* transition state 2 of the aqueous-phase Sc(OH)<sub>2</sub>(H<sub>2</sub>O)-NHSc(OH)<sub>2</sub>(H<sub>2</sub>O) + H<sub>3</sub>PO<sub>4</sub> reaction (Sc–N scission, cluster model of ScN), 3 further explicit waters, etchant at 1 mol/L, a path on which the metal first binds the new group; at this point: Sc-O forms: B3LYP-D4/C-PCM Sc–N(leaving group) distance 2.202 Å, imag. freq. (abs. value) 106 cm⁻¹, forming Sc–O bond distance 3.024 Å, angle between the incoming and leaving groups at the reaction center 94 degrees
* gaseous Sc(NCO)3: PBE0-D3(BJ) Sc-N internuclear separation (center-ligand) 1.977 Å, intrinsic atomic orbital charge on the central Sc 1.51 e, Bader partial charge on the Sc centre 2.13 e